| compound | space group | theory | result |
|---|---|---|---|
| La2Ni4PdSi3 | P-4m2 | r2SCAN | ρλ figure of merit along the worst transport axis 38.3 ×10⁻¹⁶ Ω m² |
| FeRh6Ir | P4/mmm | r2SCAN + spin-orbit coupling | magnetocrystalline anisotropy K -0.96 MJ/m³; MCA energy -0.66 meV per magnetic atom |